First-principles data

Compound, Symmetry, Case, Theory, Remark, Result
an adlayer of atomic Ni on Ni/Si-terminated NiSi(111), -, 1.16 nm² cell, optB88-vdW//rev-vdW-DF2, "not checked against measurements; the surface itself rearranges; at best metastable in rev-vdW-DF2; may be far too high, as forms that rebuild the surface were set aside", "E_f per adsorbate at 18.1 nm⁻² (average, referenced to bulk Ni) -0.01 eV; E_f per adsorbate at 23.3 nm⁻² (average, referenced to bulk Ni) 0.06 eV"
β-Si3N4, P63/m, "interstitial H, charge -1, Cs symmetry, local vibrational mode: the highest of 3", r²SCAN, -, mode kinetic energy fraction on the defect H 0.97; polar angle θ of the displacement relative to c (defect H) 1 deg
C₁₀H₁₄N₂O₈²⁻(aq), -, "singlet, protonated at amine N ×2; ligand, in any protonation state: ethylenediaminetetraacetate", ωB97M-V/SMD//B3LYP-D4 with 12 explicit outer waters, -, mean total intrinsic atomic orbital (IAO) charge of the outer-shell waters -0.78 e
cyclo[C(CH)CCCHCH]* → CHC(C)CHCHC* on Si-terminated NiSi₂(111), -, -, harmonic transition-state theory on rev-vdW-DF2, this method missed its lab check on barriers; the surface itself rearranges; the saddle has no imaginary mode on a rigid slab, log10 of the reverse rate constant in s⁻¹ at 300 °C 3.6
"three-coordinated Si defect (2 × Si, 1 × O neighbors) near the interface of Si(001) with HfSiO₄", -, "0.6 Å into the Si from interface 2, the lower (001) face of Si against HfSiO4, total charge +1, reaction: Si-H + H on an anion → bare Si + H2", HISS, one path at one site in one model; the same calculation in HSE06 missed its lab check, barrier height for the reverse reaction 0.10 eV
gas-phase electron-impact dissociative ionization Ta(OH)₄ + e⁻ → OH⁺ + Ta(OH)₃ + 2e⁻, -, -, r2SCAN-D4//ωB97X-D3(BJ), not checked against measurements, thermochemical reaction threshold ΔE(0 K) 17.63 eV
c-diindium trioxide, -, "(Oᵢ + Si_In) complex, ground-state structure at each charge state q", DD-r2SCAN, not checked against measurements, "V_rel (q = +2, EF = VBM) -3.0 Å3; defect relaxation volume in charge state +2 at EF = E_CBM 8.4 Å3"
the reaction Ir(C2H5)(CO)3* → Ir(C2H4)(CO)3* + H* on Ir(111), -, -, harmonic transition-state theory on optB88-vdW//rev-vdW-DF2, "the same calculation in rev-vdW-DF2 missed its lab check on barriers; a ligand is bound by another atom than usual; only an estimate, as no saddle converged; further bonds break past the saddle", base-10 logarithm of the forward reaction rate constant in s⁻¹ at 200 °C 8.6; base-10 logarithm of the forward reaction rate constant in s⁻¹ at 300 °C 9.3; base-10 logarithm of the forward reaction rate constant in s⁻¹ at 400 °C 9.8; log10 of the reverse reaction rate per site in s⁻¹ at unit coverages and 300 °C 6.3
amorphous WO3 with 4.1 OH per nm² (a model of tungsten's native oxide), -, "reaction Ru(tmm)(CO)3 → Ru(tmm)(CO)2* + CO (Ru(tmm)(CO)3 = tricarbonyl(trimethylenemethane)ruthenium) at a full inhibitor layer of acetic acid (bound by AcOH + OH* → C2H3O2* + H2O; 3.4 per nm²), less one molecule per cell,, 1.46 nm² cell", optB88-vdW//r2SCAN+rVV10, not checked against measurements; one patch of a glass that a learned potential made, ΔEr for forming the adsorbed products from the non-interacting reactants 0.38 eV
H at an interstitial site in amorphous Ga-Zn oxide (Ga:Zn = 5:1 at. ratio), -, "charge -1, hydroxyl O bonded to Ga at 1.96 and 1.97 Å, next O at 2.02 Å from H", r²SCAN, a learned potential made the glass; this method's wavenumbers just missed their lab check, harmonic wavenumber of the O–H stretching mode 3550 cm-1; oxygen–hydrogen bond length 0.974 Å; Bader charge on H 0.60 e
wurtzite ZnO alloyed with Be at 25% of the cation sites, -, "(0001) film, εxx = εyy = +3%, single SQS cell (Zn₃₆Be₁₂O₄₈)", GGA-PBEsol, not checked against measurements, lattice parameter a 3.185 Å; c 4.853 Å
4-formula-unit SrTiO₃ perovskite supercell with 1 La substituted for Sr and 1 Al for Ti, -, "most stable configuration found, (110)-oriented film, +2% epitaxial strain, P1 symmetry, pseudocubic a ≤ b", GGA-PBEsol, not checked against measurements; for one orientation of the dopants, "lattice parameter a 3.868 Å; lattice parameter b 3.875 Å; lattice constant c 3.937 Å; formula-unit volume 58.98 Å3; average cation–anion–cation bond angle between linked octahedra 169.2 deg; max(abs(α − 90°), abs(β − 90°), abs(γ − 90°)) 2.0 deg"
amorphous Al₂O₃ with 7.2×10¹⁴ OH/cm², -, "reaction Mo(CO)6 → Mo(CO)5* + CO at a full inhibitor layer of acetylacetone (enol) (bound by Hacac + OH* → C5H7O2* + H2O; 3.6 per nm²), lateral cell area: 1.11 nm²", r2SCAN+rVV10, "not checked against measurements; a surface atom is drawn up, over an unknown barrier; an unconfirmed saddle; one patch of a glass that a learned potential made; the slab has a lower form", ETS relative to the separated reactants 1.54 eV; surface reaction barrier starting from the adsorbed state 2.03 eV
wurtzite AlN with Ca on 8.33% of the cation sites and Hf on 8.33% of the cation sites, -, "(0001) film at +2% biaxial strain, one quasi-random Al40Ca4Hf4N48 cell, single domain", LDA, not checked against measurements, "33 component of the piezoelectric stress tensor e 2.49 C m⁻²; 31 component of the piezoelectric stress tensor e -0.64 C m⁻²; 15 component of the piezoelectric stress tensor e -0.24 C m⁻²; e31,f piezoelectric coefficient of a substrate-clamped film -1.96 C m⁻²"
bare Ru(0001) surface, -, "tetrakis(dimethylamido)titanium adsorbed on a full inhibitor layer of (dimethylamino)trimethylsilane (bound by SiMe3(NMe2) → SiC5H14N* + ½ H2; 1.9 per nm²), less one molecule per cell,, lateral cell area: 1.57 nm²", r2SCAN+rVV10, not checked against measurements, "molecular E_ads, negative for exothermic adsorption -2.00 eV"
tetragonal polymorph of HfO₂ (P42/nmc), -, "epitaxially strained to the (101) plane of the polar phase at +1% biaxial strain, in its own lowest-energy orientation", GGA-PBEsol, not checked against measurements, average ion-clamped dielectric constant ε∞ 5.17
dehydrated amorphous SiO₂ surface exposing strained silicon atoms and bearing 1.4 free OH groups per square nanometer, -, "Cl atom (bonded to Al; one of 3 alike) of intact adsorbed AlCl3, areal coverage of 0.69 per square nanometer", PBEsol ΔSCF on r2SCAN+rVV10 geometries, "not checked against measurements; one small patch, and a learned potential made the glass; the surface is metastable, as it has a lower form; at best metastable, as a reacted form is lower", Cl 2p3/2 binding energy minus that of Cl bonded to Al in gaseous AlCl₃ -1.93 eV
"Al,Ta:Hf₀.₅Zr₀.₅O₂, orthorhombic Pbcn, 3.12% Al + 3.12% Ta on cation sites", -, "zero external stress, random alloy modelled by one Hf₁₅Zr₁₅AlTaO₆₄ SQS", r2SCAN+rVV10, not checked against measurements, total energy relative to the ferroelectric orthorhombic phase (Pca21) 60.6 meV per formula unit
ScSn₂, #141, r2SCAN-relaxed structure, LAK + Boltzmann transport with a constant mean free path, the same calculation in r2SCAN missed its lab check; so anisotropic that a polycrystal's value can lie far from the mean, "295 K Hall concentration (unsigned, from the mean Hall coefficient) 4.89 ×10²² cm⁻³; Hall mobility per nanometre of carrier mean free path (T = 295 K) 0.745 cm²/(V s)"
the aqueous oxidation of the Ge-H bond of GeH(SiH3)2-H (a cluster model of SiGe) by HO2⁻, -, "3 further explicit waters, etchant at 1 mol/L", ωB97M-V/C-PCM//B3LYP-D4, this method missed its lab check, free energy of the pre-reaction complex with respect to the isolated reactants at 25 °C 28.6 kJ mol⁻¹; ΔG of the product complex vs. separated reactants (25 °C) -328.0 kJ mol⁻¹
amorphous phase of In-Ga-Zn-O with 1:3:2 cation stoichiometry, -, "In atom (bonded to 6 O; 3.87 Å from the defect) at an O vacancy holding two H (charge 0; as two H on metals; the missing O was bonded to 1 Ga and 3 Zn; nearest metals Ga at 1.8 Å, Zn at 2.0 Å, Zn at 2.2 Å, Zn at 2.2 Å and Ga at 3.0 Å)", r²SCAN, not checked against measurements; a learned potential made the glass; with the core hole its sign may differ, In 1s BE shift (initial state only) vs. mean In BE of the defect-free film 0.32 eV; initial-state chemical shift of the In 1s XPS binding energy from the same atom's defect-free value 0.23 eV
InGaZnO₄ with an amorphous structure, -, "In atom (bonded to 5 O; 3.99 Å from the defect) at an O vacancy (charge +2; the missing O was bonded to 2 In, 1 Ga and 1 Zn; nearest metals In at 2.3 Å, Zn at 2.4 Å, In at 2.5 Å, Ga at 2.8 Å and Zn at 3.3 Å)", HSE06 on r2SCAN geometries, "such values missed their lab check, which had only other elements; a learned potential made the glass", ¹¹⁵In nuclear quadrupole coupling constant (C_Q) -175 MHz
m-ZrO₂ (space group P21/c) with substitutional Gd at 3.12% and Ga at 3.12% of cation sites plus charge-compensating vacancies at 1.56% of O sites, -, "zero external stress, random alloy modelled by one Zr₃₀GdGaO₆₃ SQS", HSE06, not checked against measurements, minimum pseudocubic lattice parameter 5.162 Å; median of the three pseudocubic lattice parameters 5.195 Å; pseudocubic long-axis length 5.337 Å
elemental silicon, -, "(Zn_Si + Sb_Si) complex, charge 0, spin 1/2, about Cs symmetry, nucleus: Sb with 3 Si at 2.54 Å and 1 Zn at 2.57 Å, part of the defect, 3.91 Å from the atom with the most spin", r2SCAN on HSE06 geometries, probably depends on the cell's size, ¹²¹Sb NQCC 289 MHz; site spin magnetisation (Voronoi-cell integration) 0.004 electrons
Al(C₂H₅)₂Cl* → Al(C₂H₅)₂* + Cl* on the Al-terminated Al₃Ti(110) surface, -, -, r2SCAN+rVV10//rev-vdW-DF2, this method puts whole depositions too far uphill, ΔE of reaction with adsorbates at infinite separation 0.00 eV
gas-phase dissociation Ta(NtBu) → Ta + NtBu, -, -, B2GP-PLYP-D3(BJ)//ωB97X-D3(BJ), not checked against measurements; an atom's spin-orbit lowering may be too small, 0 K bond dissociation energy 6.04 eV
amorphous phase of In-Ga-Zn-O with 4:1:1 cation stoichiometry, -, "Ga atom (bonded to 4 O at 1.81 to 1.89 Å), non-defective cell, melt-quench realization 2", r2SCAN with semicore states, such values missed their lab check; a learned potential made the glass, C_Q(⁷¹Ga) -13.6 MHz
gold, #225, "freestanding 1.24-nm-thick (100)-oriented thin film, thickness 6 ML, temperature 300 K, current direction [011]", PBEsol on rescaled r2SCAN geometries, not checked against measurements, width-normalized ballistic conductance at ΔEF = -0.2 eV 13.5 G₀/nm; width-normalized ballistic conductance at ΔEF = -0.1 eV 13.5 G₀/nm; width-normalized ballistic conductance at ΔEF = +0.1 eV 13.8 G₀/nm; width-normalized ballistic conductance at ΔEF = +0.2 eV 14.2 G₀/nm
the gas-phase dissociative ionization e⁻ + BH(NEtMe) → B(NEtMe)⁺ + H + 2 e⁻, -, -, r2SCAN-D4//ωB97X-D3(BJ), not checked against measurements, thermochemical reaction threshold ΔE(0 K) 10.88 eV
2H-tungsten(IV) sulfide, #194, Znᵢ, HSE06, a lower state may be missing; this method missed its lab check on levels, no-phonon line energy for hole trapping by the defect in charge state 0 0.92 eV; Franck–Condon shift for hole capture at charge 0 0.02 eV; photoluminescence peak energy for radiative recombination of a valence-band hole with the defect in charge state 0 0.89 eV; emission linewidth at 300 K for hole capture by the 0 charge state 0.08 eV
the gas-phase dissociation SiH3(CH2SiMe3)⁺ → SiH3⁺ + CH2SiMe3, -, -, ωB97M-V//ωB97X-D3(BJ), not checked against measurements, D(0 K) 2.58 eV
reaction Mo(CH2CHCH2)Cp(CO)2* → Mo(CH2CHCH2)Cp(CO)* + CO* on Mo(110) precovered with 1.7 (Cp) per nm², -, simulation cell of 1.75 nm² in the surface plane, harmonic transition-state theory on rev-vdW-DF2, "this method missed its lab check on clean surfaces' barriers; an adsorbed state may be short-lived; may be too fast, as any rise to the separated fragments isn't counted", base-10 logarithm of the forward reaction rate constant in s⁻¹ at 200 °C 8.0; base-10 logarithm of the forward reaction rate constant in s⁻¹ at 300 °C 8.8; base-10 logarithm of the forward reaction rate constant in s⁻¹ at 400 °C 9.4